Computed values

[DFT (r2SCAN)] H_i near the Al₂SiO₅/GaN(0001) interface, 2.8 Å into a-Al₂SiO₅, interface 2 = N-face (000-1) GaN in contact with Al₂SiO₅, 1 O bonding in the +1 charge state, 1 Al bonding in the -1 charge state, Fermi energy at the GaN VBM, H₂ molecules as reference (remark: one site in one model; its depth differs with its charge; not checked against measurements): ΔEf, charge state +1 = -1.77 eV
[DFT (r2SCAN)] monoclinic P21/c HfO₂ co-doped with Sc (3.12%) and V (3.12%) on the cation sublattice, stress-free, Hf₃₀ScVO₆₄ SQS supercell, one configuration (remark: not checked against measurements): tr(ε∞)/3 = 4.68
[DFT-PBEsol] hydroxylated monoclinic HfO2(-111), with 2.3 terminal OH and 2.3 bridging OH per nm², band of the rock of CH3 bonded to C (mixed with the twist of CH2 bonded to Al and C; wag of CH2 bonded to Al and C; the lower in wavenumber of 2 such; 4 modes per cell) at the reacting site after the step O-H* + AlEt3 → O-AlEt2* + C2H6, 1.3 nm² cell (remark: such values missed their lab check in r2SCAN+rVV10; the product may have lower forms): harmonic band position averaged over modes with intensities as weights = 906 cm-1
[DFT (r2SCAN)] rutile SnO₂, C_O, magnetic moment 0 μB in charge state +4 and 1 μB in charge state +3, metastable configuration in charge states +4 and +3 (remark: it has rearranged away from the named sites; one charge is never the lowest (negative U); the same atoms are lower as another defect; this method missed its lab check): (+3/+4) thermodynamic transition level above the valence band edge = 0.94 eV, (+3/+4) thermodynamic transition level below the conduction band edge = 0.84 eV